Computed values

Compound & Symmetry & Case & Functional & Result \\
\hline
Zr3Co8Al & P3m1 & - & r2SCAN & closest Co–Co contact distance 2.38 Å; closest Zr–Co contact distance 2.78 Å; closest Co–Al contact distance 2.81 Å \\
Ta$_{2}$Nb$_{5}$Ru & Pbam & 99Ru Mössbauer parameters & r2SCAN & isomeric shift of ruthenium referred to Ru metal 0.00 mm/s; Mössbauer quadrupole coupling of ruthenium 0.58 mm/s; electric field gradient V$_{zz}$ at Ru 7.54 ×10²¹ V/m²; ruthenium electric field gradient (EFG) asymmetry parameter 0.07 \\
RbLiCoO$_{3}$ & Cmcm & - & r2SCAN+U & atomic volume 12.5 Å^3/atom \\
LaPdSn$_{5}$ & P4/mmm & - & r2SCAN & N(E$_{F}$) with SOC 0.54 per eV per atom \\